Calculated properties

DFT-PBE gives ordered GaSb0.5As0.5 [P-4m2] (on the lattice of In2SbAs) a computed bandgap of 0.00 eV. In experiments on unstrained GaSb0.5As0.5 (alloy, F-43m), the band gap is 0.81 eV.

PBEsol0 predicts that ordered Sc0.75In0.25N [P-43m] has a computed bandgap of 3.88 eV.